DFT results

GGA-PBE gives Ga4C (R-3m) an electronic DOS in a window of about ±0.4 eV centered on the Fermi energy of 0.296 states/eV per atom.
DFT-LDA predicts that Ba3TaNbO8 (R3m) has an electron effective mass m* of 0.43 m0.
PET-MAD-S 1.6 (machine-learned potential) gives a W atom occupying a Mo lattice site in Mg2MoN2Cl (P-6m2) (1 in 4) a substitution energy of 0.15 eV.
DFT-LDA predicts that the (001) surface of α-MoSi2 (I4/mmm) (3.9 Å film) (remark: doubtful: it includes the strain energy of another functional's geometry) has an E_surf of 2.70 J m⁻².